orthorhombic CeIn₂Pd₃ in No. 62 / r²SCAN / total magnetic moment per atom 0.00 μB/atom
K3PaSn2O6 in P-3m1 / r²SCAN / shortest Sn–O distance 2.05 Å / shortest Pa–O distance 2.18 Å / shortest K–O distance 2.90 Å
orthorhombic Pt₃Y₃Zn in No. 63 / r²SCAN / maximum ρλ over the transport axes 38.5 ×10⁻¹⁶ Ω m²
hexagonal Ca₂Cu₃Ge in No. 194 / r²SCAN / CIE L* 76 / a* 0.00 / yellowness (b*) -5 / CIELAB chroma 5
orthorhombic CoGeMgO₄ in No. 74 / r²SCAN+U / average Bader volume of Mg 5.4 Å3 / average Bader volume of Co 9.0 Å3 / average Bader volume of Ge 6.2 Å3 / average Bader volume of O 13.2 Å3
hexagonal Cu₂In₃La₃ in No. 189 / r²SCAN / 5s orbital population per In atom (occupied states) 1.2 / DOS-weighted average of E − EF over occupied In 5s states -5.45 eV / 5p orbital population per In atom (occupied states) 2.1 / DOS-weighted average of E − EF over occupied In 5p states -1.87 eV
Y3CTe2 in Immm / r²SCAN+rVV10 / average net Bader charge per Y atom 1.72 e / average net Bader charge per C atom -2.34 e / average net Bader charge per Te atom -1.42 e
La6BiSb2Se3 in C2/m / r²SCAN+rVV10 / shortest La–Se distance 3.09 Å / shortest La–Sb distance 3.20 Å / shortest La–Bi distance 3.23 Å
orthorhombic AuNb₁₂Sn₃ in No. 47 / r²SCAN / 4d orbital population per Nb atom (occupied states) 4.3 / DOS-weighted average of E − EF over occupied Nb 4d states -1.87 eV / 5d orbital population per Au atom (occupied states) 9.4 / DOS-weighted average of E − EF over occupied Au 5d states -5.63 eV / 5s orbital population per Sn atom (occupied states) 1.2 / DOS-weighted average of E − EF over occupied Sn 5s states -8.43 eV
monoclinic GaGe₃Sr₂ in No. 8 / r²SCAN / 4s orbital population per Ga atom (occupied states) 1.2 / DOS-weighted average of E − EF over occupied Ga 4s states -6.54 eV / 4p orbital population per Ga atom (occupied states) 2.5 / DOS-weighted average of E − EF over occupied Ga 4p states -2.81 eV / 4s orbital population per Ge atom (occupied states) 1.4 / DOS-weighted average of E − EF over occupied Ge 4s states -8.68 eV
Ca4NpN5 in I4/m / r²SCAN / splitting of the top two valence bands 0.00 eV
orthorhombic CuPt₂Rh in No. 65 / r²SCAN / average Bader volume of Rh 13.6 Å3 / average Bader volume of Pt 16.2 Å3 / average Bader volume of Cu 10.2 Å3
monoclinic F₄MoNa in No. 14 / r²SCAN+U / zz component of the Na electric-field-gradient tensor in its principal axis system -0.70 ×10²¹ V/m² / Na quadrupolar asymmetry parameter ηQ 0.30 / modulus of the sodium nuclear quadrupole coupling e²Qq/h 1.77 MHz / Na NQR frequency ν_NQR (highest line) 0.898 MHz / zz component of the Mo electric-field-gradient tensor in its principal axis system 5.20 ×10²¹ V/m² / Mo quadrupolar asymmetry parameter ηQ 0.17
tetragonal GeIrLa in No. 109 / r²SCAN / bare Drude plasma energy 2.36 eV / lowest plasmon energy 14.04 eV / percentage of solar radiation absorbed by an opaque slab 46 % / luminous transmittance of a 10 nm thick film 25 % / hyperbolic bandwidth 0.00 eV / ⟨ε2^inter⟩ (800–2500 nm) 40
Mn(HSO4)2·H2O in P21/c / r²SCAN+U+rVV10 shifted to the HSE06 gap / refractive index n for 589 nm light polarised normal to (001) 1.58 / na(589 nm) 1.62 / refractive index at 589 nm for light polarized along b 1.62
monoclinic H₆K₂O₁₀SeTe in No. 15 / r²SCAN / me* at 3° from c 0.67 m0 / electron effective mass at 3° from the normal to the bc plane 0.72 m0 / electron effective mass along b 0.75 m0
NaLiFeCl4 in Imma / HSE06 / calculated Eg^dir 3.71 eV
triclinic C₆H₁₂Li₂O₁₂S₂ in No. 2 / r²SCAN+rVV10 / 1s orbital population per H atom (occupied states) 0.4 / band center ε_1s − E_VBM of occupied H states -7.42 eV / 2p orbital population per C atom (occupied states) 2.6 / band center ε_2p − E_VBM of occupied C states -5.16 eV / 2p orbital population per O atom (occupied states) 4.9 / band center ε_2p − E_VBM of occupied O states -4.38 eV
Pb3MgTa2O9 in P-3m1 / r²SCAN / volume per atom 13.1 Å3/atom
hexagonal CuGa₂Ti₆ in No. 189 / r²SCAN / 3d orbital population per Ti atom (occupied states) 2.9 / DOS-weighted average of E − EF over occupied Ti 3d states -1.21 eV / 3d orbital population per Cu atom (occupied states) 9.6 / DOS-weighted average of E − EF over occupied Cu 3d states -4.02 eV / 4s orbital population per Ga atom (occupied states) 1.2 / DOS-weighted average of E − EF over occupied Ga 4s states -6.56 eV
AgZn2F5 in Cmcm / r²SCAN / elastic stiffness C44 14.8 GPa / elastic stiffness C55 25.8 GPa / elastic stiffness C66 17.1 GPa
YHfCu2Ga2 in P-6m2 / r²SCAN / enthalpy of formation -0.52 eV per atom
SrSnGe2S6 in C2/c / r²SCAN+rVV10 / splitting of the top two valence bands 0.14 eV
orthorhombic CuPd₁₄Si in No. 38 / r²SCAN / Drude plasma energy ħΩ_p 3.38 eV / rms Fermi velocity ⟨v_F²⟩^(1/2) 2.37 ×10⁵ m/s / bulk resistivity × electron mean free path 11.7 ×10⁻¹⁶ Ω m² / minimum plasma frequency 2.53 eV / largest intraband plasma frequency 3.81 eV / ρ0λ along the best axis 9.73 ×10⁻¹⁶ Ω m²